Computed values

Within HSE06 ΔSCF, an O atom (bonded to 2 Si at 1.62 to 1.64 Å with an angle of 127°; 2.3 Å from the defect's centre; 2.3 Å into the amorphous SiO2 from the interface) at an O vacancy (charge 0; 0.6 Å into the amorphous SiO2 from the interface) in a stack of SiO₂/Si(110) (remark: atoms' shifts narrowly missed their lab check; one small model of the interface) is found to have a core-level O 1s binding-energy shift (relative to the same atom without the defect) of -0.19 eV.

Within PBE0-D3(BJ)//ωB97X-D3(BJ), the gas-phase dissociative electron attachment e⁻ + ZnEt(OSiH3) → Zn(OSiH3) + C2H5⁻ (remark: not checked against measurements) is found to have a thermochemical threshold energy at 0 K of 3.28 eV.